First-principles data

bct In by hybrid DFT (HSE06) => density of states within about 0.4 eV of the Fermi energy 0.454 states/eV per atom, ω_max(Γ) of the simulation cell 111.8 cm-1
ordered NbS0.75Se1.25 (space group P3m1, no. 156), +1.2% uniaxial strain along [1-100] by optB86b-vdW => density of states within about 0.4 eV of the Fermi energy 0.737 states/eV per atom
ZrTiNbGa (space group Cmm2, no. 35) by DFT-PBEsol => density of states within about 0.4 eV of the Fermi energy 1.057 states/eV per atom, ω_max(Γ) of the simulation cell 242.9 cm-1
V2TiMoS8 (space group Pmm2, no. 25) by LAK => density of states within about 0.4 eV of the Fermi energy 0.331 states/eV per atom, spin polarization near the Fermi level 22.93 %, highest spin magnetic moment among all atomic sites 0.926 μ_B